DFT results

formula, symmetry, case, expt., functional, result
BaMgO2, P3121, "element: O, temperature: 1200, vacancies: 2", -, "PET-MAD corrected by r²SCAN+U, by classical dynamics", activation energy for O diffusion with 2% O vacancies from MD with a DFT-corrected potential 1.27 eV
As2NiRb2, Cmcm, -, -, hybrid DFT (HSE06), theoretical energy gap 1.55 eV
Th4Ge3, I-43d, -, -, DFT (r2SCAN), net spin moment 0.00 μB/atom
ordered Ga0.25Al0.75As, P-43m, -, "Ga0.25Al0.75As (alloy, F-43m): band gap 2.0 eV (300 K, indirect, Schottky barrier photoresponse)", DFT (r2SCAN), theoretical energy gap 1.52 eV